First-principles data

With r²SCAN, we obtain for Zr2InN in R-3m an unscreened plasma frequency of 3.90 eV, an RMS Fermi velocity of 5.02 ×10⁵ m/s, a ρλ of 17.7 ×10⁻¹⁶ Ω m², a plasma frequency along the direction where it is lowest of 3.82 eV, a max. plasma freq. of 3.94 eV and a ρ × λ (best axis) of 17.5 ×10⁻¹⁶ Ω m². With r²SCAN, we obtain for monoclinic TiTaNb4 in #12 an unscreened plasma frequency of 6.28 eV, an RMS Fermi velocity of 4.14 ×10⁵ m/s, a ρλ of 5.55 ×10⁻¹⁶ Ω m², a plasma frequency along the direction where it is lowest of 5.19 eV, a max. plasma freq. of 6.88 eV and a ρ × λ (best axis) of 4.61 ×10⁻¹⁶ Ω m². Calculations on Ca3La3Si4 in Amm2 with r²SCAN yield an unscreened plasma frequency of 1.62 eV, an RMS Fermi velocity of 2.50 ×10⁵ m/s, a ρλ of 49.7 ×10⁻¹⁶ Ω m², a plasma frequency along the direction where it is lowest of 1.09 eV, a max. plasma freq. of 1.96 eV and a ρ × λ (best axis) of 36.7 ×10⁻¹⁶ Ω m². Calculations on SrCu6Zn6 in Immm with r²SCAN yield an unscreened plasma frequency of 5.43 eV, an RMS Fermi velocity of 7.16 ×10⁵ m/s, a ρλ of 12.9 ×10⁻¹⁶ Ω m², a plasma frequency along the direction where it is lowest of 5.02 eV, a max. plasma freq. of 6.11 eV and a ρ × λ (best axis) of 10.7 ×10⁻¹⁶ Ω m². Calculations on orthorhombic SrIrSi2 in #63 with r²SCAN yield an unscreened plasma frequency of 4.84 eV, an RMS Fermi velocity of 6.58 ×10⁵ m/s, a ρλ of 14.4 ×10⁻¹⁶ Ω m², a plasma frequency along the direction where it is lowest of 3.02 eV, a max. plasma freq. of 6.32 eV and a ρ × λ (best axis) of 8.27 ×10⁻¹⁶ Ω m². With r²SCAN, we obtain for CrNi15Ge4 in P4/mmm an unscreened plasma frequency of 1.79 eV, an RMS Fermi velocity of 1.51 ×10⁵ m/s, a ρλ of 26.4 ×10⁻¹⁶ Ω m², a plasma frequency along the direction where it is lowest of 1.24 eV, a max. plasma freq. of 2.01 eV and a ρ × λ (best axis) of 21.3 ×10⁻¹⁶ Ω m². With r²SCAN, we obtain for tetragonal Y3Cu2Zn in #123 an unscreened plasma frequency of 4.26 eV, an RMS Fermi velocity of 5.01 ×10⁵ m/s, a ρλ of 13.9 ×10⁻¹⁶ Ω m², a plasma frequency along the direction where it is lowest of 3.95 eV, a max. plasma freq. of 4.40 eV and a ρ × λ (best axis) of 13.1 ×10⁻¹⁶ Ω m². Calculations on PdZnInGa in Cm with r²SCAN yield an unscreened plasma frequency of 6.65 eV, an RMS Fermi velocity of 11.1 ×10⁵ m/s, a ρλ of 12.7 ×10⁻¹⁶ Ω m², a plasma frequency along the direction where it is lowest of 6.36 eV, a max. plasma freq. of 6.98 eV and a ρ × λ (best axis) of 11.7 ×10⁻¹⁶ Ω m². Calculations on orthorhombic Zr6MoRh5 in #65 with r²SCAN yield an unscreened plasma frequency of 4.16 eV, an RMS Fermi velocity of 4.23 ×10⁵ m/s, a ρλ of 12.8 ×10⁻¹⁶ Ω m², a plasma frequency along the direction where it is lowest of 4.03 eV, a max. plasma freq. of 4.42 eV and a ρ × λ (best axis) of 11.1 ×10⁻¹⁶ Ω m². With r²SCAN, we obtain for tetragonal Sc5PdCu4 in #123 an unscreened plasma frequency of 4.92 eV, an RMS Fermi velocity of 5.04 ×10⁵ m/s, a ρλ of 10.6 ×10⁻¹⁶ Ω m², a plasma frequency along the direction where it is lowest of 4.01 eV, a max. plasma freq. of 5.32 eV and a ρ × λ (best axis) of 9.10 ×10⁻¹⁶ Ω m². Calculations on monoclinic MnGe in #12 with r²SCAN yield an unscreened plasma frequency of 2.33 eV, an RMS Fermi velocity of 3.28 ×10⁵ m/s, a ρλ of 31.8 ×10⁻¹⁶ Ω m², a plasma frequency along the direction where it is lowest of 1.71 eV, a max. plasma freq. of 3.20 eV and a ρ × λ (best axis) of 17.9 ×10⁻¹⁶ Ω m². With r²SCAN, we obtain for FeNiRh2 in I-4m2 an unscreened plasma frequency of 4.44 eV, an RMS Fermi velocity of 2.97 ×10⁵ m/s, a ρλ of 9.32 ×10⁻¹⁶ Ω m², a plasma frequency along the direction where it is lowest of 4.27 eV, a max. plasma freq. of 4.52 eV and a ρ × λ (best axis) of 8.83 ×10⁻¹⁶ Ω m². With r²SCAN, we obtain for monoclinic MnPdAs6 in #12 an unscreened plasma frequency of 2.87 eV, an RMS Fermi velocity of 3.85 ×10⁵ m/s, a ρλ of 25.7 ×10⁻¹⁶ Ω m², a plasma frequency along the direction where it is lowest of 2.75 eV, a max. plasma freq. of 3.02 eV and a ρ × λ (best axis) of 23.4 ×10⁻¹⁶ Ω m². With r²SCAN, we obtain for Co2CuGa3 in P4/mmm an unscreened plasma frequency of 4.55 eV, an RMS Fermi velocity of 5.61 ×10⁵ m/s, a ρλ of 13.6 ×10⁻¹⁶ Ω m², a plasma frequency along the direction where it is lowest of 3.58 eV, a max. plasma freq. of 4.96 eV and a ρ × λ (best axis) of 11.3 ×10⁻¹⁶ Ω m². Calculations on monoclinic La4BiSb2As in #10 with r2SCAN+rVV10 yield an unscreened plasma frequency of 0.82 eV, an RMS Fermi velocity of 3.61 ×10⁵ m/s, a ρλ of 284 ×10⁻¹⁶ Ω m², a plasma frequency along the direction where it is lowest of 0.76 eV, a max. plasma freq. of 0.91 eV and a ρ × λ (best axis) of 238 ×10⁻¹⁶ Ω m². With r²SCAN, we obtain for AgMo6Se8 Chevrel phase an unscreened plasma frequency of 1.43 eV, an RMS Fermi velocity of 1.48 ×10⁵ m/s, a ρλ of 39.6 ×10⁻¹⁶ Ω m², a plasma frequency along the direction where it is lowest of 1.37 eV, a max. plasma freq. of 1.46 eV and a ρ × λ (best axis) of 38.3 ×10⁻¹⁶ Ω m².